First-principles data

| formula | symmetry | case | method | remark | surface energy per unit area [J/m^2] |
|---|---|---|---|---|---|
| Sr2HgAsSb(100) surface | Cmc21 | thickness t = 4.6 Å | PBEsol | - | 0.70 |
| Ir7Rh3(010) surface | C2/m | thickness t = 5.7 Å | r2SCAN | - | 3.02 |
| K2S2O5 | P21/m | (010) surface, 9.2 Å film | HISS | doubtful: it includes the strain energy of another functional's geometry | 0.28 |
| BaAu2Sn2 | P4/nmm | (100) surface, 4.8 Å film | PBEsol | - | 0.68 |